According to r²SCAN+rVV10, SrEuCl4 (#123) has an onset of opposite-spin states below the top of the valence band of 4.09 eV and a conduction band edge splitting ΔE_c between spin channels of 0.38 eV. At the DFT (r2SCAN) level, BaCuTiSe3 (#63) shows an onset of opposite-spin states below the top of the valence band of 0.27 eV and a conduction band edge splitting ΔE_c between spin channels of 0.52 eV. At the r²SCAN+U level, Cs4UGe8O20 (P21/c) shows an onset of opposite-spin states below the top of the valence band of 2.38 eV and a conduction band edge splitting ΔE_c between spin channels of 0.02 eV. At the r²SCAN+rVV10 level, K3La2CeS6 (#12) shows an onset of opposite-spin states below the top of the valence band of 2.04 eV and a conduction band edge splitting ΔE_c between spin channels of 0.05 eV. According to r²SCAN+rVV10, Cs4Y3NpSe8 (#166) has an onset of opposite-spin states below the top of the valence band of 1.32 eV and a conduction band edge splitting ΔE_c between spin channels of 0.10 eV. According to r²SCAN+U, SrPb2NpO6 (#146) has an onset of opposite-spin states below the top of the valence band of 0.03 eV and a conduction band edge splitting ΔE_c between spin channels of 0.14 eV. According to r²SCAN+U, Tutton salt Rb2Mn(SeO4)2·6H2O has an onset of opposite-spin states below the top of the valence band of 1.85 eV and a conduction band edge splitting ΔE_c between spin channels of 0.06 eV. At the r²SCAN+U level, Na4UMo4O16 (#88) shows an onset of opposite-spin states below the top of the valence band of 1.92 eV and a conduction band edge splitting ΔE_c between spin channels of 0.69 eV.